Calculated properties

Calculations on the (100) surface of MgGa2SiAs4 [I-42m] (8.7 Å film) with DFT (r2SCAN) yield a mean nearest-neighbour distance of 2.424 angstrom, a height difference between the highest and lowest nuclei in the film of 8.514 angstrom and a shortest interatomic distance of 2.356 angstrom.
Calculations on a Sc dopant on a Ti site (Sc_Ti) (site 2 of 2) in trigonal Hf2Ti2SSe7 [#156] (12.5% Sc-doped) with rVV10 (remark: doubtful: the average over energy may be far from the value at the Fermi level itself, and can even change the other way) yield a density of states within about 0.4 eV of the Fermi energy of 0.224 states/eV per atom.